First-principles data

Q: What does PBEsol give for Mn₄CuLiS₈ [F-43m, #216] (same cell size and shape as LiCuTi₄S₈)?
A: The largest single-site spin moment (m_max) is 2.454 μB.

Q: What does PBE give for TiSnPb₂O₆ [Pmm2, #25]?
A: The electron effective mass m* is 0.81 m0.

Task: estimate the MACE-MPA-0 (machine-learned potential) result for rhombohedral TaBiBa₂O₆.
Answer: total energy with respect to the Amm2 structure -86.35 meV atom⁻¹

Task: estimate the PBEsol result for TeMoO₆ [P4/mmm, #123] (pressure: 7.5 GPa).
Answer: cell volume per atom 13.1 Å³ per atom

Task: estimate the PBE result for NbInO₄ [P-4m2, #115].
Answer: E_f -2.08 eV/atom

Q: What does PBEsol give for ZrSnO4 [Cmmm] (-1% biaxial strain in the (010) plane)?
A: The cell volume per atom is 12.3 Å³ per atom.

Q: What does r2SCAN give for arsenopyrite-type CoSb₂?
A: The average DOS within approximately ±0.4 eV of the Fermi level is 0.229 states/eV per atom.

Q: What does revPBE give for AgCo [P-6m2, #187] ((0001)-layered antiferromagnetic order)?
A: The net magnetization is 0.00 μB per atom.

Q: What does PBEsol give for MoNaO₂ [R-3m, #166] (+1.5% equibiaxial strain in (11-20), other strain components zero)?
A: The average DOS within approximately ±0.2 eV of the Fermi level is 0.272 states/eV per atom, the mean Fermi velocity ⟨vF⟩ is 6.189 10⁵ m/s, the ΔE vs. the undeformed cell is 4.993 meV atom⁻¹ and the average in-plane stress (tensile positive) is 5.487 GPa.

Q: What does PBE+D3(BJ) give for 1T-PtSSe (ε_biax = +2.4% in the (0001) plane)?
A: The (0001) out-of-plane strain is -3.130 %.

Task: estimate the PBEsol result for CoNiSi₂ [P4/mmm, #123].
Answer: average DOS within approximately ±0.2 eV of the Fermi level 0.530 states/eV per atom, mean Fermi velocity ⟨vF⟩ 4.141 10⁵ m/s, direction-averaged ωp 5.392 eV, in-plane Drude plasma frequency 5.550 eV, c-axis Drude plasma frequency 5.061 eV and orientationally averaged ρλ figure of merit 8.824 10⁻¹⁶ Ω m²

Q: What does r2SCAN give for Al₄C₂Si [R3m, #160] (remark: doubtful: it includes the strain energy of another functional's geometry)?
A: The E_f is 0.15 eV/atom.

Q: What does PET-OMat-S (machine-learned potential) give for Sn₄InPdY₂ [P4/mmm, #123]?
A: The elastic constant C44 is 25.26 GPa.

Q: What does PET-OMat-S (machine-learned potential) give for NiS [Fm-3m] (+1.5% uniaxial strain along [111])?
A: The ΔE vs. the undeformed cell is 0.528 meV atom⁻¹ and the axial stress under uniaxial loading (tensile positive) is 0.921 GPa.

Task: estimate the WC result for NbTaAsP [Imm2, #44].
Answer: average DOS within approximately ±0.2 eV of the Fermi level 0.177 states/eV per atom

Q: What does r2SCAN give for a sheet of VO2?
A: The work function Φ is 6.92 eV.